Y3PdNiCuAl3 (P-6)
functional: SevenNet-0 (machine-learned potential)
elastic tensor component C<sub>44</sub>: 22.24 GPa
Poisson's ratio (Hill): 0.410
speed of sound (longitudinal, polycrystalline): 4.465 km/s
transverse acoustic velocity v<sub>T</sub> in polycrystalline form: 1.744 km/s
θ<sub>D</sub> from elastic constants: 219.2 K

Au<sub>8</sub>Ag<sub>2</sub>InGa (C2/m, #12), Immm ordering
functional: r2SCAN meta-GGA
remark: doubtful: it includes the strain energy of another functional's geometry
energy relative to the C2/m ordering: -0.172 meV atom⁻¹

SnPt4Te10 (C2/m), at 3 GPa
functional: DFT-LDA
electronic DOS in a window of about ±0.4 eV centered on the Fermi energy: 0.383 states/eV per atom

1T-silicon ditelluride
functional: r2SCAN+D4
volume: 28.1 Å^3/atom